Calculated properties

We ran r2SCAN on V_In + 2H near the interface of a-Al₂O₃ on bixbyite In₂O₃(001) (3.7 Å away from interface 1, within the bixbyite In₂O₃) (remark: one site in one model; the same calculation in HSE06 missed its lab check) and found that its ε(+2/-1) − E_VBM of bixbyite In₂O₃ is 0.18 eV.